Simulation summary

## cubic GaCoIrSc in #216
DFT-PBEsol results
density of states within about 0.2 eV of the Fermi level: 0.267 states/eV per atom
mean Fermi velocity: 3.172 10⁵ m/s
shear modulus (Hill average): 87.23 GPa
Young's modulus (Hill average): 226.7 GPa
elastic constant C11: 281.1 GPa
elastic constant C12: 142.0 GPa

## Sc3RhNi2Sn3 in P-62m, (10-10) surface, 12.6 Å film
r2SCAN+rVV10 results
density of states within about 0.2 eV of the Fermi level: 0.563 states/eV per atom